Relaxed structures from a DFT study of Mn at the Σ5 (001) twist grain boundary in bcc Mo

They can include metastable forms and reference structures, such as a clean host or a free molecule. Learned potentials proposed many of the starting structures, and made any amorphous part.

A periodic cell (1 Mn and 163 Mo atoms, net moment 2.6 μB), relaxed in r2SCAN with the first 32 atoms held:
164
Lattice="9.9636 0 0 0 9.9636 0 -1.9842 1.9842 26.1971" pbc="T T T"
Mo 8.542 0.077 0
Mo 5.398 1.915 0
Mo 3.56 5.059 0
Mo 0.416 6.897 0
Mo 2.547 2.244 0.391
Mo 6.412 4.729 0.389
Mo 7.529 7.226 0.391
Mo 1.431 9.711 0.389
Mo 3.637 0.346 1.726
Mo 0.344 1.646 1.73
Mo 8.619 5.328 1.726
Mo 5.326 6.629 1.73
Mo 7.367 2.426 1.924
Mo 4.48 3.487 1.946
Mo 1.596 4.55 1.923
Mo 2.384 7.408 1.924
Mo 9.462 8.469 1.946
Mo 6.578 9.532 1.923
Mo 4.986 2.981 24.251
Mo 1.066 5.079 24.274
Mo 3.925 5.868 24.273
Mo 0.004 7.963 24.251
Mo 6.049 10.062 24.274
Mo -1.057 10.85 24.273
Mo 1.845 2.138 24.471
Mo -1.837 3.827 24.467
Mo 6.827 7.12 24.471
Mo 3.145 8.81 24.467
Mo 6.228 4.914 25.808
Mo -1.239 6.03 25.807
Mo 1.246 9.896 25.808
Mo 3.743 11.012 25.807
Mo 8.488 0.495 3.42
Mo 5.458 1.497 3.421
Mo 2.485 2.453 3.402
Mo 9.464 3.487 3.413
Mo 6.48 4.52 3.397
Mo 3.506 5.476 3.421
Mo 0.475 6.479 3.413
Mo 7.466 7.436 3.404
Mo 4.482 8.469 3.41
Mo 1.499 9.503 3.399
Mo 3.488 0.49 4.946
Mo 0.494 1.504 4.949
Mo 8.47 5.468 4.948
Mo 5.476 6.485 4.948
Mo 7.468 2.488 4.987
Mo 4.486 3.486 5
Mo 1.501 4.481 4.997
Mo 2.486 7.474 4.988
Mo 9.464 8.468 5.005
Mo 6.479 9.463 4.993
Mo -0.493 3.486 6.545
Mo 6.473 4.486 6.542
Mo 4.487 8.467 6.546
Mo 1.489 9.466 6.54
Mo 5.477 1.494 6.572
Mo 2.491 2.492 6.554
Mo 3.49 5.476 6.559
Mo 0.496 6.476 6.552
Mo 7.473 7.47 6.552
Mo 8.471 10.454 6.562
Mo 0.496 1.493 8.097
Mo 7.486 2.49 8.108
Mo 4.477 3.49 8.144
Mo 8.46 5.481 8.107
Mo 5.479 6.475 8.098
Mo 2.498 7.467 8.114
Mo 6.484 9.457 8.141
Mo 3.472 10.458 8.1
Mo 1.49 4.487 8.164
Mo -0.491 8.459 8.166
Mn 5.479 1.491 9.602
Mo 2.539 2.511 9.708
Mo -0.468 3.479 9.681
Mo 6.451 4.455 9.666
Mo 3.485 5.429 9.712
Mo 0.499 6.474 9.674
Mo 7.477 7.517 9.709
Mo 4.512 8.493 9.671
Mo 1.467 9.468 9.676
Mo 8.422 10.434 9.711
Mo 0.5 1.492 11.136
Mo 5.482 6.474 11.131
Mo 7.589 2.582 11.178
Mo 8.355 5.4 11.172
Mo 2.608 7.543 11.168
Mo 3.371 10.363 11.181
Mo 4.734 3.246 11.416
Mo 1.291 4.664 11.401
Mo -0.291 8.283 11.397
Mo 6.229 9.7 11.419
Mo 2.461 2.757 12.665
Mo 3.564 5.196 12.662
Mo 7.402 7.749 12.661
Mo 8.502 10.189 12.666
Mo -0.328 2.984 13.168
Mo 6.328 4.978 13.165
Mo 4.64 7.968 13.161
Mo 1.329 9.963 13.174
Mo 6.766 2.049 13.471
Mo -0.773 5.918 13.467
Mo 1.781 7.029 13.465
Mo 4.204 10.9 13.473
Mo 4.86 3.108 14.833
Mo 1.133 4.853 14.821
Mo -0.126 8.089 14.825
Mo 6.109 9.836 14.829
Mo 1.946 1.9 15.016
Mo 7.978 3.986 15.013
Mo 4.044 6.059 15.014
Mo 6.926 6.884 15.014
Mo 2.992 8.96 15.012
Mo -0.94 11.041 15.016
Mo 6.947 1.987 16.495
Mo -0.001 3.004 16.502
Mo 2.994 3.981 16.493
Mo 5.989 4.959 16.508
Mo -0.958 5.975 16.497
Mo 1.964 6.969 16.493
Mo 4.98 7.985 16.502
Mo 7.975 8.962 16.492
Mo 1.007 9.94 16.508
Mo 4.022 10.956 16.5
Mo 4.976 2.986 18.042
Mo 1.01 4.976 18.043
Mo -0.006 7.968 18.041
Mo 5.992 9.958 18.045
Mo 1.997 1.983 18.088
Mo 7.976 3.979 18.09
Mo 3.992 5.974 18.08
Mo 6.979 6.966 18.088
Mo 2.993 8.96 18.09
Mo -0.99 10.957 18.081
Mo 6.976 1.989 19.637
Mo 0.004 2.985 19.646
Mo 2.993 3.977 19.639
Mo -0.992 5.973 19.645
Mo 1.994 6.971 19.637
Mo 4.986 7.967 19.647
Mo 7.976 8.958 19.639
Mo 3.99 10.954 19.646
Mo 5.986 4.973 19.652
Mo 1.004 9.955 19.652
Mo 1.988 1.987 21.247
Mo 4.986 2.984 21.194
Mo 7.986 3.977 21.25
Mo 1.001 4.981 21.2
Mo 3.989 5.968 21.207
Mo 6.97 6.969 21.247
Mo 0.004 7.965 21.193
Mo 3.004 8.958 21.25
Mo 5.983 9.963 21.201
Mo -0.992 10.951 21.207
Mo 6.976 2.006 22.778
Mo 0.004 2.982 22.786
Mo 2.996 3.957 22.783
Mo 6.021 4.98 22.799
Mo -1.029 5.966 22.796
Mo 1.994 6.988 22.778
Mo 4.986 7.964 22.787
Mo 7.979 8.939 22.782
Mo 1.039 9.962 22.799
Mo 3.953 10.948 22.796

A periodic cell (1 Mn and 163 Mo atoms, net moment 2.9 μB), relaxed in r2SCAN with the first 32 atoms held:
164
Lattice="9.9636 0 0 0 9.9636 0 -1.9842 1.9842 26.1971" pbc="T T T"
Mo 8.542 0.077 0
Mo 5.398 1.915 0
Mo 3.56 5.059 0
Mo 0.416 6.897 0
Mo 2.547 2.244 0.391
Mo 6.412 4.729 0.389
Mo 7.529 7.226 0.391
Mo 1.431 9.711 0.389
Mo 3.637 0.346 1.726
Mo 0.344 1.646 1.73
Mo 8.619 5.328 1.726
Mo 5.326 6.629 1.73
Mo 7.367 2.426 1.924
Mo 4.48 3.487 1.946
Mo 1.596 4.55 1.923
Mo 2.384 7.408 1.924
Mo 9.462 8.469 1.946
Mo 6.578 9.532 1.923
Mo 4.986 2.981 24.251
Mo 1.066 5.079 24.274
Mo 3.925 5.868 24.273
Mo 0.004 7.963 24.251
Mo 6.049 10.062 24.274
Mo -1.057 10.85 24.273
Mo 1.845 2.138 24.471
Mo -1.837 3.827 24.467
Mo 6.827 7.12 24.471
Mo 3.145 8.81 24.467
Mo 6.228 4.914 25.808
Mo -1.239 6.03 25.807
Mo 1.246 9.896 25.808
Mo 3.743 11.012 25.807
Mo 8.487 0.495 3.419
Mo 5.457 1.498 3.413
Mo 2.484 2.454 3.401
Mo 9.463 3.487 3.41
Mo 6.478 4.522 3.397
Mo 3.505 5.478 3.418
Mo 0.474 6.48 3.413
Mo 7.465 7.436 3.4
Mo 4.482 8.469 3.41
Mo 1.497 9.505 3.396
Mo 3.487 0.489 4.948
Mo 0.494 1.507 4.945
Mo 8.469 5.472 4.947
Mo 5.476 6.488 4.946
Mo 7.468 2.491 4.987
Mo 4.484 3.487 5
Mo 1.498 4.484 4.994
Mo 2.486 7.473 4.985
Mo 9.466 8.47 5.003
Mo 6.48 9.466 4.995
Mo -0.495 3.488 6.547
Mo 6.474 4.488 6.542
Mo 7.471 7.474 6.549
Mo 4.485 8.471 6.547
Mo 1.49 9.472 6.54
Mo 8.469 0.497 6.56
Mo 5.476 1.497 6.553
Mo 2.491 2.494 6.551
Mo 3.489 5.478 6.557
Mo 0.493 6.479 6.551
Mo 0.496 1.498 8.099
Mo 7.476 2.491 8.113
Mo 8.462 5.48 8.104
Mo 5.477 6.48 8.101
Mo 2.493 7.475 8.106
Mo 3.48 10.466 8.107
Mo 4.487 3.48 8.156
Mo 1.495 4.497 8.154
Mo -0.5 8.461 8.159
Mo 6.472 9.475 8.155
Mo 5.477 1.503 9.687
Mo 2.498 2.533 9.704
Mo -0.477 3.487 9.686
Mo 6.458 4.489 9.678
Mo 3.487 5.452 9.702
Mo 0.499 6.476 9.68
Mo 7.475 7.511 9.697
Mo 4.499 8.473 9.683
Mo 1.47 9.48 9.674
Mo 8.455 10.421 9.71
Mo 2.56 7.555 11.145
Mo 0.498 1.501 11.153
Mo 7.572 2.558 11.176
Mo 8.373 5.415 11.177
Mo 5.489 6.48 11.159
Mo 3.376 10.401 11.187
Mo 4.634 3.345 11.373
Mo 1.353 4.648 11.376
Mo -0.323 8.302 11.384
Mo 6.286 9.632 11.383
Mo 2.437 2.761 12.713
Mo 3.577 5.281 12.698
Mo 7.409 7.722 12.694
Mo 8.519 10.207 12.694
Mo -0.411 3.059 13.105
Mo 6.454 4.872 13.077
Mn 4.599 8.075 13.102
Mo 1.368 9.954 13.144
Mo 6.733 2.038 13.492
Mo -0.728 5.925 13.476
Mo 1.81 7.058 13.496
Mo 4.23 10.895 13.495
Mo 4.833 3.143 14.821
Mo 1.154 4.847 14.822
Mo -0.127 8.108 14.827
Mo 6.141 9.784 14.815
Mo 1.935 1.898 15.021
Mo 7.982 3.982 15.04
Mo 6.925 6.864 15.007
Mo 2.997 8.977 15.034
Mo -0.928 11.054 15.017
Mo 4.068 6.044 15.052
Mo 6.94 1.978 16.489
Mo 0.004 3.007 16.509
Mo 2.994 3.984 16.509
Mo 5.997 4.956 16.518
Mo -0.95 5.983 16.494
Mo 1.97 6.973 16.497
Mo 4.989 7.984 16.51
Mo 7.983 8.962 16.502
Mo 1.006 9.943 16.517
Mo 4.027 10.959 16.501
Mo 4.978 2.985 18.039
Mo 1.014 4.98 18.044
Mo -0.003 7.971 18.041
Mo 5.992 9.958 18.043
Mo 1.997 1.984 18.093
Mo 7.978 3.982 18.098
Mo 3.993 5.977 18.09
Mo 6.983 6.966 18.09
Mo 2.996 8.963 18.096
Mo -0.992 10.961 18.083
Mo 6.978 1.99 19.637
Mo 0.005 2.988 19.65
Mo 2.996 3.978 19.644
Mo -0.989 5.975 19.645
Mo 1.996 6.974 19.64
Mo 4.988 7.969 19.649
Mo 7.978 8.96 19.642
Mo 3.992 10.955 19.648
Mo 5.988 4.974 19.657
Mo 1.005 9.959 19.655
Mo 1.989 1.99 21.25
Mo 4.988 2.985 21.194
Mo 1.002 4.982 21.202
Mo 3.99 5.97 21.211
Mo 6.97 6.971 21.248
Mo 0.005 7.967 21.195
Mo 5.984 9.964 21.201
Mo -0.992 10.951 21.21
Mo 7.987 3.978 21.252
Mo 3.005 8.959 21.252
Mo 6.976 2.007 22.779
Mo 0.005 2.983 22.789
Mo 2.997 3.958 22.784
Mo 6.022 4.981 22.801
Mo -1.029 5.967 22.796
Mo 1.995 6.989 22.779
Mo 4.987 7.965 22.788
Mo 7.979 8.94 22.783
Mo 1.039 9.962 22.799
Mo 3.953 10.948 22.797

A slab (1 Mn and 163 Mo atoms, net moment 4.2 μB), relaxed in r2SCAN with the first 32 atoms held:
164
Lattice="9.9636 0 0 0 9.9636 0 0 0 38.3" pbc="T T F"
Mo 6.091 0.108 15.738
Mo 8.925 0.887 15.743
Mo 5.013 2.987 15.703
Mo 1.109 5.09 15.738
Mo 3.943 5.869 15.743
Mo 0.031 7.969 15.703
Mo 1.841 2.189 15.95
Mo 8.189 3.787 15.952
Mo 6.823 7.171 15.95
Mo 3.207 8.769 15.952
Mo 3.747 1.057 17.239
Mo 6.282 4.921 17.241
Mo 8.729 6.039 17.239
Mo 1.3 9.903 17.241
Mo 6.525 2.136 17.725
Mo 3.495 3.86 17.706
Mo 1.543 7.118 17.725
Mo 8.477 8.842 17.706
Mo 9.441 1.721 18.032
Mo 0.591 4.265 18.031
Mo 4.458 6.703 18.032
Mo 5.572 9.247 18.031
Mo 1.653 2.368 19.405
Mo 8.374 3.621 19.4
Mo 6.635 7.35 19.405
Mo 3.392 8.603 19.4
Mo 7.506 0.505 19.589
Mo 4.61 1.551 19.585
Mo 5.417 4.436 19.588
Mo 2.524 5.487 19.589
Mo 9.592 6.533 19.585
Mo 0.435 9.418 19.588
Mn 5.046 2.975 6.311
Mo 8.777 1.103 6.509
Mo 8.194 3.888 6.53
Mo 0.781 5.092 6.502
Mo 4.113 5.856 6.55
Mo 6.865 7.112 6.531
Mo 0.207 7.831 6.51
Mo 2.853 9.021 6.533
Mo 6.207 9.894 6.527
Mo 2.158 2.013 6.557
Mo 1.022 0.009 7.917
Mo 3.994 0.985 7.933
Mo 0.06 2.971 7.932
Mo 3.026 3.988 7.926
Mo 6.01 5.007 7.934
Mo 2.05 6.973 7.933
Mo 4.995 7.977 7.917
Mo 8.016 8.954 7.947
Mo 7.013 1.992 7.981
Mo 8.982 5.986 7.96
Mo 6.007 0.003 9.545
Mo 9.002 0.994 9.547
Mo 5.018 2.988 9.498
Mo 1.036 4.979 9.526
Mo 0.04 7.971 9.542
Mo 2.033 1.989 9.563
Mo 8.006 3.988 9.559
Mo 4.025 5.975 9.551
Mo 6.995 6.976 9.558
Mo 3.021 8.976 9.556
Mo 1.04 0 11.104
Mo 4.016 1.001 11.108
Mo 7.008 1.997 11.11
Mo 0.037 2.991 11.096
Mo 3.032 3.978 11.092
Mo 6.014 4.977 11.106
Mo 8.986 5.982 11.114
Mo 2.024 6.972 11.095
Mo 5.013 7.971 11.093
Mo 8.008 8.969 11.102
Mo 6.011 0.008 12.676
Mo 8.999 0.989 12.676
Mo 2.017 1.995 12.725
Mo 5.014 2.99 12.654
Mo 8.017 3.981 12.725
Mo 1.03 4.992 12.665
Mo 4.024 5.969 12.677
Mo 6.997 6.977 12.718
Mo 0.034 7.97 12.667
Mo 3.031 8.964 12.718
Mo 7.006 2.013 14.232
Mo 0.035 2.989 14.222
Mo 3.026 3.965 14.226
Mo 2.024 6.992 14.23
Mo 5.015 7.972 14.221
Mo 8.007 8.948 14.231
Mo 1.073 0.005 14.26
Mo 3.977 0.987 14.26
Mo 6.052 4.992 14.258
Mo 8.96 5.971 14.262
Mo 2.523 0.504 21.052
Mo 9.501 1.536 21.055
Mo 6.526 2.493 21.066
Mo 3.5 3.496 21.064
Mo 0.528 4.455 21.054
Mo 7.504 5.486 21.051
Mo 4.519 6.518 21.054
Mo 1.544 7.476 21.066
Mo 8.482 8.478 21.064
Mo 5.51 9.436 21.055
Mo 1.528 2.488 22.621
Mo 8.499 3.503 22.622
Mo 6.51 7.47 22.621
Mo 3.517 8.484 22.622
Mo 7.503 0.505 22.658
Mo 4.517 1.502 22.659
Mo 5.509 4.49 22.658
Mo 2.522 5.486 22.658
Mo 9.499 6.483 22.659
Mo 0.527 9.472 22.658
Mo 2.521 0.503 24.197
Mo 9.496 1.506 24.197
Mo 6.511 2.498 24.196
Mo 3.518 3.491 24.203
Mo 0.531 4.49 24.197
Mo 7.503 5.484 24.197
Mo 4.515 6.488 24.197
Mo 1.529 7.479 24.196
Mo 8.499 8.473 24.203
Mo 5.513 9.471 24.197
Mo 7.501 0.508 25.804
Mo 4.522 1.503 25.803
Mo 1.528 2.497 25.782
Mo 8.497 3.492 25.796
Mo 5.511 4.488 25.803
Mo 2.52 5.489 25.804
Mo 9.504 6.484 25.803
Mo 6.51 7.479 25.782
Mo 3.515 8.474 25.796
Mo 0.529 9.47 25.803
Mo 2.521 0.495 27.345
Mo 9.487 1.502 27.342
Mo 6.509 2.498 27.318
Mo 3.529 3.493 27.345
Mo 0.53 4.501 27.341
Mo 7.503 5.477 27.345
Mo 4.505 6.484 27.342
Mo 1.527 7.479 27.318
Mo 8.511 8.475 27.345
Mo 5.512 9.483 27.341
Mo 1.526 2.496 28.9
Mo 6.508 7.478 28.9
Mo 7.484 0.514 28.982
Mo 4.525 1.522 28.984
Mo 8.492 3.475 28.983
Mo 5.531 4.481 28.982
Mo 2.502 5.496 28.982
Mo 9.507 6.504 28.984
Mo 3.51 8.457 28.983
Mo 0.549 9.463 28.982
Mo 6.51 2.499 30.324
Mo 1.527 7.481 30.324
Mo 2.535 0.635 30.422
Mo 9.626 1.488 30.421
Mo 3.388 3.509 30.424
Mo 0.515 4.362 30.42
Mo 7.517 5.617 30.422
Mo 4.644 6.47 30.421
Mo 8.37 8.491 30.424
Mo 5.497 9.344 30.42
Mo 1.526 2.5 31.806
Mo 6.507 7.482 31.806

A slab (1 Mn and 163 Mo atoms, net moment 4.3 μB), relaxed in r2SCAN with the first 32 atoms held:
164
Lattice="9.9636 0 0 0 9.9636 0 0 0 38.3" pbc="T T F"
Mo 6.091 0.108 15.738
Mo 8.925 0.887 15.743
Mo 5.013 2.987 15.703
Mo 1.109 5.09 15.738
Mo 3.943 5.869 15.743
Mo 0.031 7.969 15.703
Mo 1.841 2.189 15.95
Mo 8.189 3.787 15.952
Mo 6.823 7.171 15.95
Mo 3.207 8.769 15.952
Mo 3.747 1.057 17.239
Mo 6.282 4.921 17.241
Mo 8.729 6.039 17.239
Mo 1.3 9.903 17.241
Mo 6.525 2.136 17.725
Mo 3.495 3.86 17.706
Mo 1.543 7.118 17.725
Mo 8.477 8.842 17.706
Mo 9.441 1.721 18.032
Mo 0.591 4.265 18.031
Mo 4.458 6.703 18.032
Mo 5.572 9.247 18.031
Mo 1.653 2.368 19.405
Mo 8.374 3.621 19.4
Mo 6.635 7.35 19.405
Mo 3.392 8.603 19.4
Mo 7.506 0.505 19.589
Mo 4.61 1.551 19.585
Mo 5.417 4.436 19.588
Mo 2.524 5.487 19.589
Mo 9.592 6.533 19.585
Mo 0.435 9.418 19.588
Mn 8.986 0.964 6.308
Mo 5.074 3.164 6.529
Mo 1.136 5.226 6.504
Mo 3.893 5.794 6.509
Mo 7.096 7.187 6.517
Mo 9.893 7.78 6.529
Mo 3.162 9.107 6.528
Mo 5.941 9.765 6.525
Mo 1.903 1.905 6.553
Mo 8.03 3.847 6.556
Mo 1.053 0.001 7.932
Mo 4.022 1.011 7.918
Mo 6.996 2.017 7.931
Mo 0.035 2.982 7.928
Mo 3.019 3.959 7.935
Mo 6.02 4.992 7.92
Mo 8.985 5.948 7.938
Mo 5 7.958 7.946
Mo 2.035 6.993 7.954
Mo 8 8.959 7.978
Mo 6.009 0.006 9.544
Mo 9.001 0.989 9.501
Mo 5.026 2.991 9.54
Mo 1.023 4.976 9.528
Mo 4.017 5.968 9.545
Mo 0.035 7.969 9.546
Mo 2.025 1.988 9.562
Mo 8.001 3.976 9.564
Mo 7.008 6.976 9.56
Mo 3.022 8.981 9.557
Mo 1.029 0 11.105
Mo 4.013 0.999 11.104
Mo 7.008 1.993 11.097
Mo 0.029 2.979 11.094
Mo 3.017 3.981 11.095
Mo 6.017 4.976 11.105
Mo 8.999 5.973 11.109
Mo 2.028 6.988 11.102
Mo 5.018 7.969 11.103
Mo 8.006 8.961 11.109
Mo 6.008 0.007 12.677
Mo 9.001 0.987 12.663
Mo 2.017 1.993 12.724
Mo 5.019 2.992 12.663
Mo 8.014 3.98 12.724
Mo 1.03 4.988 12.666
Mo 4.02 5.967 12.676
Mo 6.998 6.98 12.722
Mo 0.031 7.966 12.669
Mo 3.03 8.962 12.718
Mo 7.006 2.012 14.229
Mo 0.034 2.989 14.222
Mo 3.024 3.965 14.23
Mo 2.023 6.993 14.232
Mo 5.014 7.969 14.226
Mo 8.006 8.946 14.232
Mo 1.07 0.008 14.258
Mo 3.977 0.986 14.258
Mo 6.051 4.987 14.259
Mo 8.96 5.969 14.261
Mo 2.522 0.504 21.051
Mo 9.5 1.537 21.055
Mo 6.526 2.494 21.066
Mo 3.499 3.496 21.064
Mo 0.528 4.455 21.054
Mo 7.504 5.486 21.051
Mo 4.519 6.518 21.054
Mo 1.544 7.475 21.066
Mo 8.481 8.478 21.064
Mo 5.51 9.437 21.055
Mo 1.528 2.488 22.621
Mo 8.499 3.503 22.622
Mo 6.51 7.47 22.621
Mo 3.518 8.485 22.622
Mo 7.503 0.505 22.658
Mo 4.517 1.502 22.659
Mo 5.509 4.49 22.658
Mo 2.522 5.487 22.658
Mo 9.499 6.484 22.658
Mo 0.527 9.472 22.658
Mo 2.521 0.503 24.197
Mo 9.496 1.506 24.197
Mo 6.511 2.498 24.196
Mo 3.518 3.491 24.203
Mo 0.531 4.49 24.196
Mo 7.503 5.484 24.197
Mo 4.514 6.488 24.197
Mo 1.529 7.48 24.196
Mo 8.499 8.473 24.203
Mo 5.513 9.472 24.197
Mo 7.502 0.508 25.804
Mo 4.522 1.503 25.803
Mo 1.528 2.497 25.782
Mo 8.497 3.492 25.796
Mo 5.511 4.489 25.803
Mo 2.52 5.49 25.804
Mo 9.504 6.485 25.803
Mo 6.51 7.479 25.782
Mo 3.515 8.474 25.796
Mo 0.53 9.471 25.803
Mo 2.521 0.495 27.345
Mo 9.487 1.502 27.342
Mo 6.509 2.498 27.317
Mo 3.529 3.493 27.345
Mo 0.53 4.501 27.341
Mo 7.503 5.477 27.345
Mo 4.505 6.484 27.342
Mo 1.527 7.48 27.318
Mo 8.511 8.475 27.345
Mo 5.511 9.483 27.341
Mo 1.526 2.497 28.899
Mo 6.508 7.478 28.9
Mo 7.484 0.514 28.982
Mo 4.525 1.523 28.984
Mo 8.493 3.476 28.983
Mo 5.532 4.482 28.983
Mo 2.502 5.496 28.982
Mo 9.507 6.504 28.984
Mo 3.511 8.458 28.983
Mo 0.55 9.464 28.983
Mo 6.51 2.499 30.324
Mo 1.528 7.481 30.324
Mo 2.536 0.636 30.422
Mo 9.625 1.487 30.421
Mo 3.387 3.509 30.424
Mo 0.516 4.362 30.42
Mo 7.518 5.617 30.422
Mo 4.643 6.469 30.421
Mo 8.368 8.491 30.424
Mo 5.498 9.344 30.42
Mo 1.524 2.499 31.806
Mo 6.506 7.481 31.806

A slab (1 Mn and 164 Mo atoms, net moment 3.6 μB), relaxed in r2SCAN with the first 32 atoms held:
165
Lattice="9.9636 0 0 0 9.9636 0 0 0 38.3" pbc="T T F"
Mo 6.091 0.108 15.738
Mo 8.925 0.887 15.743
Mo 5.013 2.987 15.703
Mo 1.109 5.09 15.738
Mo 3.943 5.869 15.743
Mo 0.031 7.969 15.703
Mo 1.841 2.189 15.95
Mo 8.189 3.787 15.952
Mo 6.823 7.171 15.95
Mo 3.207 8.769 15.952
Mo 3.747 1.057 17.239
Mo 6.282 4.921 17.241
Mo 8.729 6.039 17.239
Mo 1.3 9.903 17.241
Mo 6.525 2.136 17.725
Mo 3.495 3.86 17.706
Mo 1.543 7.118 17.725
Mo 8.477 8.842 17.706
Mo 9.441 1.721 18.032
Mo 0.591 4.265 18.031
Mo 4.458 6.703 18.032
Mo 5.572 9.247 18.031
Mo 1.653 2.368 19.405
Mo 8.374 3.621 19.4
Mo 6.635 7.35 19.405
Mo 3.392 8.603 19.4
Mo 7.506 0.505 19.589
Mo 4.61 1.551 19.585
Mo 5.417 4.436 19.588
Mo 2.524 5.487 19.589
Mo 9.592 6.533 19.585
Mo 0.435 9.418 19.588
Mo 8.78 1.109 6.5
Mo 2.245 1.885 6.504
Mo 4.793 3.099 6.501
Mo 8.226 3.881 6.504
Mo 0.806 5.091 6.501
Mo 4.242 5.868 6.501
Mo 6.786 7.078 6.504
Mo 0.256 7.859 6.501
Mo 2.803 9.074 6.504
Mo 6.233 9.849 6.5
Mo 1.017 0.008 7.944
Mo 4.032 0.987 7.944
Mo 6.993 1.999 7.941
Mo 0.048 2.98 7.94
Mo 3.008 3.991 7.943
Mo 6.025 4.974 7.946
Mo 8.987 5.984 7.946
Mo 2.041 6.968 7.943
Mo 5.001 7.979 7.94
Mo 8.019 8.96 7.941
Mo 6.013 0.001 9.538
Mo 8.999 0.994 9.538
Mo 2.028 1.992 9.55
Mo 5.011 2.988 9.534
Mo 8.007 3.983 9.549
Mo 1.026 4.986 9.538
Mo 4.023 5.973 9.538
Mo 7.006 6.976 9.549
Mo 0.037 7.971 9.534
Mo 3.021 8.967 9.55
Mo 4.015 0.996 11.11
Mo 7.005 1.995 11.098
Mo 0.034 2.988 11.098
Mo 3.024 3.982 11.099
Mo 6.017 4.98 11.109
Mo 8.995 5.979 11.109
Mo 2.025 6.977 11.099
Mo 5.015 7.971 11.098
Mo 8.008 8.964 11.098
Mo 1.034 9.962 11.11
Mo 6.013 0.007 12.674
Mo 9 0.988 12.675
Mo 2.018 1.996 12.721
Mo 5.014 2.99 12.665
Mo 8.016 3.981 12.721
Mo 1.026 4.992 12.673
Mo 4.023 5.967 12.673
Mo 6.996 6.978 12.721
Mo 0.035 7.969 12.665
Mo 3.032 8.962 12.721
Mo 7.006 2.013 14.229
Mo 0.034 2.987 14.222
Mo 3.026 3.965 14.229
Mo 2.024 6.994 14.23
Mo 5.016 7.972 14.222
Mo 8.007 8.947 14.229
Mo 1.073 0.007 14.261
Mo 3.977 0.988 14.26
Mo 6.051 4.99 14.26
Mo 8.961 5.968 14.259
Mo 2.523 0.504 21.052
Mo 9.501 1.538 21.056
Mo 6.527 2.494 21.067
Mo 3.5 3.496 21.065
Mo 0.529 4.456 21.055
Mo 7.504 5.486 21.052
Mo 4.519 6.519 21.054
Mo 1.545 7.476 21.067
Mo 8.482 8.479 21.065
Mo 5.511 9.438 21.056
Mo 1.528 2.489 22.62
Mo 8.499 3.504 22.623
Mo 6.511 7.471 22.621
Mo 3.519 8.487 22.62
Mo 7.505 0.507 22.657
Mo 4.518 1.504 22.659
Mo 5.51 4.491 22.657
Mo 2.523 5.488 22.658
Mo 9.5 6.486 22.657
Mo 0.528 9.473 22.657
Mo 2.523 0.506 24.196
Mo 9.498 1.509 24.198
Mo 6.513 2.499 24.2
Mo 3.52 3.493 24.205
Mo 0.531 4.492 24.196
Mo 7.505 5.487 24.199
Mo 4.516 6.49 24.195
Mo 1.531 7.482 24.196
Mo 8.501 8.476 24.204
Mo 5.515 9.474 24.197
Mo 7.502 0.509 25.802
Mo 4.522 1.507 25.806
Mo 1.528 2.502 25.781
Mo 8.497 3.495 25.795
Mo 5.514 4.49 25.799
Mo 2.525 5.492 25.801
Mo 9.506 6.485 25.8
Mo 6.511 7.479 25.782
Mo 3.52 8.479 25.792
Mo 0.532 9.474 25.802
Mo 2.526 0.497 27.34
Mo 9.489 1.506 27.345
Mo 6.513 2.495 27.329
Mo 0.533 4.509 27.341
Mo 4.504 6.489 27.338
Mo 1.526 7.487 27.317
Mo 8.513 8.478 27.346
Mo 5.518 9.483 27.338
Mo 3.526 3.496 27.354
Mo 7.507 5.48 27.352
Mo 1.523 2.493 28.898
Mo 6.51 7.484 28.899
Mo 7.495 0.498 28.983
Mo 4.528 1.527 28.987
Mo 8.51 3.481 28.977
Mo 5.534 4.491 28.96
Mo 2.502 5.496 28.97
Mo 9.51 6.512 28.979
Mo 3.509 8.474 28.968
Mo 0.546 9.47 28.991
Mo 1.551 7.471 30.32
Mo 2.519 0.645 30.42
Mo 9.598 1.492 30.415
Mo 6.508 2.528 30.368
Mo 0.536 4.379 30.409
Mo 4.579 6.511 30.433
Mo 8.387 8.479 30.417
Mo 5.52 9.372 30.404
Mo 3.425 3.492 30.477
Mo 7.508 5.575 30.453
Mo 1.546 2.509 31.806
Mo 6.468 7.422 31.808
Mn 5.489 4.522 31.95
